Simulation summary

Within HSE06, Pb4SnS5(100) (I4/m, no. 87) (18.6 Å film) (remark: doubtful: the cells may differ in a second way, such as a distortion that only some of them made, so their differences needn't come from the stated change) is found to have a surface energy of 0.18 J/m2.

Within EAM (force field), Ta2Fe3Co(10-10) (P63/mmc, no. 194) (4.1 Å film) is found to have a surface energy of 2.51 J/m2.

Within r2SCAN, the (001) surface of IrBiTe (P213) (13.0 Å film) is found to have a surface energy of 0.90 J/m2.

Sc2PdCuAl4(110) (Amm2, no. 38) (8.8 Å film) was studied in HSE06 (remark: doubtful: it includes the strain energy of another functional's geometry), where its surface energy equals 1.93 J/m2.